Calculated properties

[PET-MAD-S 1.6 (machine-learned potential)] Ir2B3 (space group C2/m): volume = 10 Å³/atom
[PBE+D3(BJ)] GeCrTe3 (space group R-3), sheet, 1 layer: net magnetic moment = 0.6 μB/atom
[PBE] Ir3RuO8 (space group Cmmm, No. 65), niobium on the iridium site (NbIr) (site 1 of 2), sublattice concentration 1/6: substitution energy = -5.4 eV
[PBEsol] Rh3LiNa2O6 (space group C2/m, No. 12): formation energy = -1.2 eV/atom
[r²SCAN] SnGe3Si2N8 (space group Pm, No. 6): calculated widest gap near the Fermi level = 2.772 eV, calculated gap between filled and empty levels = 2.772 eV
[PBE] wolframite-type MoMnO4 (001) surface, thickness t = 9.9 Å (remark: not the ground state): ionization energy = 5.6 eV
[PBEsol] Al2NiRh (110) surface (space group P4/mmm, No. 123), thickness t = 6.2 Å: density of states within about 0.2 eV of the Fermi level = 0.511 states/eV per atom
[PBEsol+D3(BJ)] Al3GaInAs5 (100) surface (space group Imm2, No. 44), thickness t = 4.1 Å (remark: doubtful: it includes the strain energy of another functional's geometry): surface energy = 0.9 J/m2